Calculations on the band of the C-C stretch of CH bonded to two C (mixed with the skeletal bend at CH bonded to two C; bend of CH bonded to two C; the 4th highest in wavenumber of 4 such; one mode per cell) at the reacting site after the step O-H* + SiPh(OMe)3 → O-SiPh(OMe)2* + MeOH on SiO2 (amorphous, surface OH: 4.1 nm⁻²) (1.5 nm² surface cell) with rev-vdW-DF2 (remark: such values missed their lab check in r2SCAN+rVV10; one small patch, and a learned potential made the glass; the product may have lower forms) yield a harmonic wavenumber of 1025 cm-1.

Calculations on an antiparallel bilayer of SnS2 sliding from AbC AcB to AbC BaC stacking (under a vertical pressure of 8 GPa, sites lettered from the bottom, anions in capitals) with r2SCAN+rVV10 (remark: not checked against measurements) yield a lattice constant (fixed at the lone layer's) of 3.655 Å, a change in the electrostatic potential step (vacuum above minus below) of -156.9 mV, a switchable 2D polarization (half the magnitude of the change in the vertical dipole per area) of 0.695 pC/m, a sliding barrier of 84.48 meV per unit cell, a sliding barrier per area of 7.301 meV/Å² and a peak interlayer shear stress of 1718 MPa.

Calculations on interstitial H in amorphous In-Ga-Zn oxide (In:Ga:Zn = 2:1:2) (161-atom sample no. 2, Fermi level at the conduction band minimum, against ½H2) with HSE06 (remark: a learned potential made the glass; not checked against measurements; includes a lasting rearrangement of the glass) yield a formation energy at the most stable site (charge -1, as a hydroxyl beside two trapped electrons) of 0.31 eV.

Calculations on HF-induced splitting of B(OH)2-OB(OH)2 (B2O3 model cluster) at its B–O bond with H3O⁺ as co-reactant under aqueous conditions (1 M pre-complexed etchant, +3 explicit H2O, associative route) with PBE0-D3(BJ)/SMD//B3LYP-D4 (remark: this method missed its lab check; in ωB97M-V/SMD it lies below a neighboring minimum, so is no barrier from that side) yield a Gibbs energy of the second transition state relative to the separated reactants (2 H transfers, 25 °C) of 20.5 kJ/mol.

Calculations on an MFM capacitor at V = 0 (film: Pca21 Hf0.5Zr0.5O2 (111), both electrodes: Ru (0001)) (single-domain ordered-alloy slab with 6 cation planes, hexagonal close-packed ruthenium strained to match it, abrupt contacts, P = 0 for cubic fluorite) with LDA on r2SCAN+rVV10 geometries (remark: the same calculation in r2SCAN+rVV10 missed its lab check; includes any change in the interface's bonding) yield a change in the electron barrier on polarization switching (pointing away from the electrode minus toward it) of -0.18 eV.

Calculations on reacted Si(nPr)Cl3 (split into C3H7Cl2Si (on O) and Cl (with no bond to the surface)) on amorphous Al2O3 with 7.2 OH per nm² (coverage 0.90 per nm²) with r2SCAN on r2SCAN+rVV10 geometries (remark: one small patch, and a learned potential made the glass; the surface is metastable, as it has a lower form; other products may be lower) yield a shift of the vacuum level by the adsorbate (relative to the adsorbate-free surface) of 0.16 eV.

Calculations on an arsenic-for-oxygen substitution (As_O) in beta-Ga2O3 (Wyckoff position 4i, 3-fold coordinated by Ga, average bond length 1.87 Å) with HSE06 yield a distance from the As atom to its nearest neighbour, O (charge +5) of 1.78 Å, a displacement of the As atom from the lattice site (charge +5) of 1.50 Å, a distance from the As atom to its nearest neighbour, O (charge +1) of 1.92 Å, a displacement of the As atom from the lattice site (charge +1) of 0.44 Å, a distance from the As atom to its nearest neighbour, Ga (charge -1) of 2.23 Å and a displacement of the As atom from the lattice site (charge -1) of 0.62 Å.

With optB88-vdW//rev-vdW-DF2, we obtain for Cl-covered Al3Ta(110) surface with Al termination (atomic Cl adlayer) (supercell area of 1.4 nm²) (remark: not checked against measurements; the surface itself rearranges; at best metastable in rev-vdW-DF2; lies above a mixture of thinner and denser layers in rev-vdW-DF2; may be far too high, as forms that rebuild the surface were set aside) a mean formation energy per adsorbate (10.8 per nm², against Cl2(g)) of -1.99 eV and a mean formation energy per adsorbate (11.5 per nm², against Cl2(g)) of -1.91 eV.

Calculations on an ordered monolayer of the thiol C12H10S (R-SH → RS* + H*, R = biphenyl-4-yl, H* on a surface anion) on unmodified Cu2O (111) surface (coverage 4.84 molecules nm⁻², 3 per surface cell) with r2SCAN+rVV10 on rev-vdW-DF2 geometries (remark: this kind of calculation missed its lab check; such changes were mostly too negative; a non-stoichiometric surface may be more stable; the molecules pull a cation off the surface, and may etch it) yield a change in work function on coating (the step in the vacuum level, with no band bending) of -1.45 eV.

Calculations on a surface Mo atom (bonded to H and 10 Mo, and to C of the adsorbate; level with the adsorbate-free surface's top heavy atom) beside reacted AlEt3 (split into C4H10Al (on Mo) and C2H5 (on Mo)) on clean Mo(110) surface (coverage 0.89 × 10¹⁴ cm⁻²) with r2SCAN+rVV10 (remark: other products may be lower) yield a bond length Mo-H of 2.08 Å, a shortest bond length Mo-Mo of 2.66 Å, a longest bond length Mo-Mo of 3.16 Å and a bond length Mo-C (to the adsorbate) of 2.40 Å.

Calculations on an O atom (bonded to 1 In and 2 Ga at 1.85 to 2.09 Å) in amorphous InGaZnO4 (defect-free, quenched sample 7) with HSE06 on r2SCAN geometries (remark: such values missed their lab check; a learned potential made the glass) yield a quadrupole coupling C_Q of ¹⁷O of 7.28 MHz.

With r2SCAN + Boltzmann transport with electron-phonon scattering, we obtain for Sn4P3 (R-3m) (remark: this method missed its lab check on Hall coefficients for a constant mean free path) an ordinary weak-field Hall coefficient at 295 K (negative if electron-like) (field along a) of -2.74 ×10⁻¹⁰ m³/C, an ordinary weak-field Hall coefficient at 295 K (negative if electron-like) (field along c) of -2.23 ×10⁻¹⁰ m³/C, an ordinary weak-field Hall coefficient at 295 K (negative if electron-like) (averaged over directions) of -2.57 ×10⁻¹⁰ m³/C and a phonon-limited Hall mobility at 295 K (from the means over directions) of 12 cm²/(V s).

With r2SCAN+rVV10, we obtain for the tetragonal P42/nmc phase of Hf0.5Zr0.5O2 with La (12.5% of cation sites) and Si (6.25% of cation sites), charge-balanced by vacancies on 3.12% of the O sublattice (zero external stress, random alloy modelled by one Hf13Zr13La4Si2O62 SQS) (remark: not checked against measurements; the tetragonal cell is distorted, and is tetragonal only on average) a mean optical permittivity of 4.68.

Calculations on an ordinary Zn-O bond in the near-interface region of a-SiO2 on a-InGaZnO4, model 2 (0.1 Å into the amorphous SiO2 from interface 1, total charge 0, reaction: Zn-O + H2 → Zn-H + H-O) with HSE06 (remark: one path at one site in one model; may include a change elsewhere in the stack; not checked against measurements) yield an energy of the initial state relative to the neutral site alone and H2 in the gas of 0.23 eV, an energy of the transition state relative to the neutral site alone and H2 in the gas of 1.71 eV and an energy of the final state relative to the neutral site alone and H2 in the gas of 0.34 eV.

Calculations on the reaction O-H* + MoCl5 → O-MoCl4* + HCl at a full inhibitor layer of aniline (bound by aniline + OH* → C6H6N* + H2O; 4.2 per nm²), less one molecule per cell, on amorphous HfO2 with 6.7 OH per 100 Å² of surface (1.19 nm² supercell, gas pressure 10 Pa) with transition-state theory on optB88-vdW//r2SCAN+rVV10 (remark: not checked against measurements; one patch of a glass that a learned potential made; with estimated vibrations) yield a Arrhenius activation energy of the reaction from the adsorbed state (400 °C) of 0.80 eV, a log10 of the rate constant of the reaction from the adsorbed state in s⁻¹ (400 °C) of 7.5 and a log10 of the reaction probability per collision (400 °C) of -0.4.

With ωB97M-V/SMD//B3LYP-D4 with 12 explicit outer waters and a learned potential's vibrations, we obtain for the aqueous conversion of [FeF2(OH)(H2O)3]⁻ (octahedral, quintet) to [FeF2(OH)(H2O)2]⁻ (trigonal bipyramidal, quintet) (balanced by liquid water) (remark: not checked against measurements; unsure by about 10 kJ/mol) a standard Gibbs energy change at 25 °C of 15.0 kJ/mol.